r2SCAN+rVV10 run on La_Hf–V_O pair at the 180° (010) DW in polar o-phase Hf₀.₅Zr₀.₅O₂ (Pca2_1), with the tetragonal pattern reversed and the polar layers in register, which is locally Pbca, cations ordered in planes that alternate along c, charge +1, defect at (0, 0, 0) and (0.25, -0.25, -0.25) of the non-polar parent's cell, 3-fold O site, one defect per 53 Å² of wall (remark: the defect changes its form as the wall passes) finished: minimum La bond length at the lowest-energy domain-wall site = 2.35 Å, Bader charge on La at the lowest-energy domain-wall site = 2.15 e
r2SCAN+rVV10 run on La dopant on the Hf site at the 180° (100) domain wall in orthorhombic Pca2_1 HfO₂, with the tetragonal pattern reversed and the polar layers in register, charge -1, defect at (0, 0, 0) of the non-polar parent's cell, one defect per 51 Å² of wall finished: minimum La bond length at the lowest-energy domain-wall site = 2.21 Å, Bader charge on La at the lowest-energy domain-wall site = 2.13 e, shortest La bond length in the preferred domain = 2.21 Å, q_Bader(La) in the preferred domain = 2.14 e
r2SCAN+rVV10 run on La_Ga at the 180° domain wall parallel to (21-30) in hexagonal wurtzite GaN, IDB*, kink density 1 per 2.5 cells, wall displacement via kink migration, charge 0, wall coverage one defect per 87 Å² finished: minimum La bond length at the lowest-energy domain-wall site = 2.28 Å, Bader charge on La at the lowest-energy domain-wall site = 1.86 e, shortest La bond length in the preferred domain = 2.29 Å, q_Bader(La) in the preferred domain = 1.85 e